Computed values

| Compound | Case | Method | Remark | O 1s binding energy shift without final-state effects, relative to the O average in the defect-free film [eV] | O 1s binding energy shift in the initial-state approximation, relative to the same atom without the defect [eV] |
|---|---|---|---|---|---|
| melt-quenched amorphous InGaZnO4 (quench rate 3 K/ps) | O atom (bonded to 2 Ga and 1 Zn; 2.79 Å from the defect) at an O vacancy holding two H (charge 0; as two H on metals; the missing O was bonded to 1 In, 1 Ga and 2 Zn; nearest metals Ga at 1.9 Å, Zn at 2.2 Å, In at 2.4 Å, Zn at 2.5 Å and Ga at 3.5 Å) | DFT (r2SCAN) | not checked against measurements; a learned potential made the glass; with the core hole its sign may differ | 0.17 | 0.00 |